First-principles data

Rb2NiCl5 [I4mm] was studied in PBEsol, where its volume equals 28.4 Å³/atom.